Computed values

Formula & System & Theory & Remark & Isotropic ²⁹Si hyperfine coupling a [MHz] & Axial ²⁹Si hyperfine coupling b (A∥ = a + 2b) [MHz] \\
\hline
Si & complex of tellurium at a substitutional site and a lattice vacancy, charge -1, spin 1/2, about Cs symmetry, nucleus: Si with 3 Si at 2.35 to 2.36 Å and 1 Te at 2.62 Å, 4.52 Å from the atom with the most spin, mean of 2 alike & PBEsol on HSE06 geometries & the isotropic part lacks core polarization & -11.8 & -2.96 \\